DFT results

Crystal  Symmetry  Method  Remark  Energy relative to the composition-weighted average of NaI and NaF in their Fm-3m forms [meV atom⁻¹]
Na<sub>4</sub>I<sub>3</sub>F  No. 221  PBEsol  doubtful: the cell and its end members may not have kept one structure  191.4